Compound	Symmetry	Theory	Result
LiCaLuMg₃N₄	Pm	HSE06 hybrid DFT	computed direct band gap 3.32 eV; computed Eg (with SOC) 3.32 eV
SrAlTaO₅	C2/c	HSE06 hybrid DFT	computed direct band gap 5.67 eV; crystal density 5.86 g/cc; E_hull (compound itself excluded from the hull) -5 meV atom⁻¹